We ran the RPA on formation and cohesion (on r2SCAN's orbitals) on orthorhombic Ti₂BC [Cmcm, no. 63] and found that its atomisation energy per atom within the random phase approximation (RPA) is 6.36 eV per atom. We ran the RPA on formation and cohesion (on r2SCAN's orbitals) on hexagonal cobalt monocarbide [P6₃/mmc, no. 194] and found that its atomisation energy per atom within the random phase approximation (RPA) is 4.97 eV per atom. When tetragonal Pd₃Te₂ [P4̄2₁m, no. 113] is calculated with the RPA on formation and cohesion (on r2SCAN's orbitals), the atomisation energy per atom within the random phase approximation (RPA) is 3.33 eV per atom and the RPA energy of formation ΔE_f is -0.30 eV per atom. We ran the RPA on formation and cohesion (on r2SCAN's orbitals) on monoclinic SnTeS₄ [P2/m, no. 10] and found that its atomisation energy per atom within the random phase approximation (RPA) is 2.92 eV per atom. As measured, FeSe2 (phase not stated) has a formation enthalpy of -108.7 kJ/mol (298.15 K, derived from measured decomposition enthalpy at 857 K, decomposition calorimetry). When tetragonal iron diselenide [P4̄2₁m, no. 113] is calculated with the RPA on formation and cohesion (on r2SCAN's orbitals), the atomisation energy per atom within the random phase approximation (RPA) is 3.15 eV per atom and the RPA energy of formation ΔE_f is -0.17 eV per atom. We ran the RPA on formation and cohesion (on r2SCAN's orbitals) on hexagonal Ti₅Si₃C [P6₃/mcm, no. 193] and found that its atomisation energy per atom within the random phase approximation (RPA) is 5.63 eV per atom. When Co2IrB [Pnma] is calculated with the RPA on formation and cohesion (on r2SCAN's orbitals), the atomisation energy per atom within the random phase approximation (RPA) is 5.42 eV per atom. We ran the RPA on formation and cohesion (on r2SCAN's orbitals) on orthorhombic Ca₂SBr₂ [Pnma, no. 62] and found that its atomisation energy per atom within the random phase approximation (RPA) is 3.90 eV per atom and its RPA energy of formation ΔE_f is -2.27 eV per atom. We ran the RPA on formation and cohesion (on r2SCAN's orbitals) on cubic TiFe [Pm3̄m, no. 221] and found that its atomisation energy per atom within the random phase approximation (RPA) is 4.76 eV per atom. We ran the RPA on formation and cohesion (on r2SCAN's orbitals) on YNi2 [Cmcm] and found that its atomisation energy per atom within the random phase approximation (RPA) is 4.64 eV per atom and its RPA energy of formation ΔE_f is -0.37 eV per atom. When CaIn2 [P63/mmc] is calculated with the RPA on formation and cohesion (on r2SCAN's orbitals), the atomisation energy per atom within the random phase approximation (RPA) is 2.61 eV per atom. When monoclinic FeAsTe [P2₁/c, no. 14] is calculated with the RPA on formation and cohesion (on r2SCAN's orbitals), the atomisation energy per atom within the random phase approximation (RPA) is 3.37 eV per atom. We ran the RPA on formation and cohesion (on r2SCAN's orbitals) on triclinic MgB₃N₃Se [P1̄, no. 2] and found that its atomisation energy per atom within the random phase approximation (RPA) is 5.68 eV per atom and its RPA energy of formation ΔE_f is -1.32 eV per atom. When hexagonal CoAl₂ [P6̄2m, no. 189] is calculated with the RPA on formation and cohesion (on r2SCAN's orbitals), the atomisation energy per atom within the random phase approximation (RPA) is 3.91 eV per atom. When hexagonal Sc₃Sn [P6₃/mmc, no. 194] is calculated with the RPA on formation and cohesion (on r2SCAN's orbitals), the atomisation energy per atom within the random phase approximation (RPA) is 4.21 eV per atom. We ran the RPA on formation and cohesion (on r2SCAN's orbitals) on rhombohedral strontium subnitride [R3̄m, no. 166] and found that its atomisation energy per atom within the random phase approximation (RPA) is 3.23 eV per atom and its RPA energy of formation ΔE_f is -0.62 eV per atom.